DFT results

Calculations on a surface Zr atom (bonded to 5 O, and to F of the adsorbate; 0.7 Å below the adsorbate-free surface's top heavy atom) beside the adsorbed product of the step WF5* → WF4* + F* (earlier: WF6 dissociates at its bond to F) on ZrO2(-111) (monoclinic, clean surface) (at a coverage of 0.75/nm²) with r2SCAN on r2SCAN+rVV10 geometries (remark: the product may have lower forms) yield a ground-state q_Bader(Zr) of 2.65 e and a final-state Bader charge of Zr, including the core-hole charge of 2.73 e.